DFT results

We ran rev-vdW-DF2 on Rh-for-N substitution at one site 2.1 Å below the TiN(100) surface and found that its signed vertical distance of Rh above the clean slab's top atoms is -1.37 Å, its deviation of the rhodium atom from the regular lattice position is 0.77 Å, its minimum Rh–Ti interatomic distance is 2.17 Å, its q$_{Bader}$(Rh) is -1.08 e and its largest atomic displacement in the host lattice is 0.97 Å.

When the Rh_Nb defect 1.2 Å beneath the Si-terminated (10$\bar{1}$2) surface of NbSi$_{2}$ is calculated with rev-vdW-DF2, the signed vertical distance of Rh above the clean slab's top atoms is -1.44 Å, the deviation of the rhodium atom from the regular lattice position is 0.27 Å, the minimum Rh–Si interatomic distance is 2.44 Å, the minimum Rh–Nb interatomic distance is 3.00 Å, the q$_{Bader}$(Rh) is -0.81 e and the largest atomic displacement in the host lattice is 0.14 Å.

We ran rev-vdW-DF2 on Rh in place of one Nb atom 4.6 Å below the Nb(110) surface and found that its signed vertical distance of Rh above the clean slab's top atoms is -4.61 Å, its deviation of the rhodium atom from the regular lattice position is 0.03 Å, its minimum Rh–Nb interatomic distance is 2.80 Å, its q$_{Bader}$(Rh) is -1.32 e and its largest atomic displacement in the host lattice is 0.07 Å.

When Rh in place of one Mo atom 0.7 Å below the Mo(111) surface is calculated with rev-vdW-DF2, the signed vertical distance of Rh above the clean slab's top atoms is -0.94 Å, the deviation of the rhodium atom from the regular lattice position is 0.21 Å, the minimum Rh–Mo interatomic distance is 2.52 Å, the q$_{Bader}$(Rh) is -0.94 e and the largest atomic displacement in the host lattice is 0.11 Å.

When one Rh atom filling a single Co vacancy 3.0 Å beneath the Co/Si-terminated (100) facet of CoSi is calculated with rev-vdW-DF2, the signed vertical distance of Rh above the clean slab's top atoms is -3.02 Å, the deviation of the rhodium atom from the regular lattice position is 0.02 Å, the minimum Rh–Si interatomic distance is 2.38 Å, the minimum Rh–Co interatomic distance is 2.71 Å, the q$_{Bader}$(Rh) is -1.07 e and the largest atomic displacement in the host lattice is 0.12 Å.

We ran rev-vdW-DF2 on rhodium replacing one host atom in the outermost plane of the iridium (100) surface (remark: the real surface reconstructs, unlike this one) and found that its signed vertical distance of Rh above the clean slab's top atoms is 0.03 Å, its deviation of the rhodium atom from the regular lattice position is 0.03 Å, its minimum Rh–Ir interatomic distance is 2.67 Å, its q$_{Bader}$(Rh) is 0.06 e and its largest atomic displacement in the host lattice is 0.02 Å.